Calculations on the reaction Ru(CH3)Cp(CO)2* → Ru(CH2)Cp(CO)2* + H* on Ru(0001) precovered with 10.1 O per nm² (surface cell area 1.59 nm²) with optB88-vdW//rev-vdW-DF2 (remark: the same calculation in rev-vdW-DF2 missed its lab check on clean surfaces' barriers; any barrier to entering the layer is left out) yield an apparent activation energy relative to the gas-phase reactant of 0.17 eV.
Calculations on the reaction HCOOH* → HCO* + OH* on Mo(110) precovered with 1.1 PhMe per nm² (1.75 nm² cell) with r²SCAN+rVV10//rev-vdW-DF2 (remark: the same calculation in rev-vdW-DF2 missed its lab check on clean surfaces' barriers; any barrier to entering the layer is left out) yield an apparent activation energy relative to the gas-phase reactant of -1.60 eV.
With optB88-vdW//rev-vdW-DF2, we obtain for the reaction Cu(P(CH3)3)(acac)* → Cu(P(CH3)3)* + acac* on Al-terminated θ-CuAl2(001) precovered with 5.5 CH3 per nm² (1.83 nm² cell, acac: acetylacetonate) (remark: the same calculation in rev-vdW-DF2 missed its lab check on clean surfaces' barriers; the surface itself rearranges; the layer rearranges into a higher form than its reference, and a lower one may exist; only an estimate, as no saddle converged) an apparent activation energy relative to the gas-phase reactant of -3.12 eV.
With optB88-vdW//rev-vdW-DF2, we obtain for the reaction AlH(CH3)2* → AlH(CH3)* + CH3* on Al-terminated Al3Ti(110) precovered with 10.0 Cl per nm² (1.4 nm² cell) (remark: the same calculation in rev-vdW-DF2 missed its lab check on clean surfaces' barriers; the layer has a lower arrangement that the search missed; the surface itself rearranges; may include a further rebuilding of the surface; any barrier to entering the layer is left out; only an estimate, as no saddle converged) an apparent activation energy relative to the gas-phase reactant of -0.51 eV.
With optB88-vdW//rev-vdW-DF2, we obtain for the reaction Ir(EtCp)(cod)* → Ir(cyclo[C(CHCH3)CHCHCHCH])(cod)* + H* on Ir(211) precovered with 7.7 CO per nm² (1.82 nm² cell, cod: 1,5-cyclooctadiene) (remark: the same calculation in rev-vdW-DF2 missed its lab check on clean surfaces' barriers; any barrier to entering the layer is left out) an apparent activation energy relative to the gas-phase reactant of -1.40 eV.
With rev-vdW-DF2, we obtain for the reaction HCOOH* → HCO* + OH* on Rh(211) precovered with 1.7 (MeCp) per nm² (surface cell area 1.78 nm²) (remark: this method missed its lab check on clean surfaces' barriers; the layer has a lower arrangement that the search missed; any barrier to entering the layer is left out) an apparent activation energy relative to the gas-phase reactant of -0.48 eV.
With optB88-vdW//rev-vdW-DF2, we obtain for dissociation of adsorbed Al(CH3)2Cl into Al(CH3)2* and Cl* on Al-terminated RuAl(100) bearing 2.5 acetylacetonate per nm² (1.61 nm² cell, acac: acetylacetonate) (remark: the same calculation in rev-vdW-DF2 missed its lab check on clean surfaces' barriers; the saddle has no imaginary mode on a rigid slab; any barrier to entering the layer is left out) an apparent activation energy relative to the gas-phase reactant of -0.90 eV.
With RPBE//rev-vdW-DF2, we obtain for SiH3Cl* dissociation to SiH2Cl* + H* on the (111) face of Si-terminated CoSi2 carrying 6.3 CH2CHCH2 per nm² (surface cell area 1.12 nm²) (remark: the barrier may be too high, as the path starts above the reactants' lowest state; the surface itself rearranges; the layer rearranges into a higher form than its reference, and a lower one may exist; the search may have missed a lower arrangement of the layer; a lower path may have been missed; DFT didn't follow the whole path) an apparent activation energy relative to the gas-phase reactant of 2.91 eV.
Calculations on the reaction Rh(CH2CHCH2)(CO)2* → Rh(CH2CHCH2)(CO)* + CO* on Si-terminated MnP-type RhSi(011) (axes b < a < c) precovered with 7.6 I per nm² (surface cell area 1.58 nm²) with rev-vdW-DF2 (remark: this method missed its lab check on clean surfaces' barriers) yield an apparent activation energy relative to the gas-phase reactant of 0.54 eV.
Calculations on the reaction MoO2Br2* → MoOBr2* + O* on Si-terminated tetragonal MoSi2(112) precovered with 5.6 I per nm² (1.24 nm² cell) with rev-vdW-DF2 (remark: this method missed its lab check on clean surfaces' barriers; the barrier may be too high, as the path starts above the reactants' lowest state; the surface itself rearranges; the layer rearranges into a higher form than its reference, and a lower one may exist; the search may have missed a lower arrangement of the layer) yield an apparent activation energy relative to the gas-phase reactant of -1.08 eV and a change in apparent activation energy relative to the clean surface, both measured from the gas phase of 1.68 eV.
Calculations on the reaction SiH3N(CH3)2* → N(CH3)2* + SiH3* on Ni/Si-terminated NiSi(111) precovered with 1.9 dmap per nm² (1.54 nm² cell, dmap: 1-dimethylamino-2-propoxide) with r²SCAN+rVV10//rev-vdW-DF2 (remark: the same calculation in rev-vdW-DF2 missed its lab check on clean surfaces' barriers; the layer has a lower arrangement that the search missed; any barrier to entering the layer is left out) yield an apparent activation energy relative to the gas-phase reactant of -0.77 eV.
With rev-vdW-DF2, we obtain for the dissociation of adsorbed H2 into 2 adsorbed H on Si-terminated tetragonal WSi2(112) precovered with N at 9.6 atoms/nm² (surface cell area 1.24 nm²) (remark: this method missed its lab check on clean surfaces' barriers; the layer has a lower arrangement that the search missed; the surface itself rearranges; counts from the reactant's rearranged layer; the top may be too high, as its layer is in a higher form than the reactant's; may include a further rebuilding of the surface) an apparent activation energy relative to the gas-phase reactant of 1.12 eV and a change in apparent activation energy relative to the clean surface, both measured from the gas phase of 0.53 eV.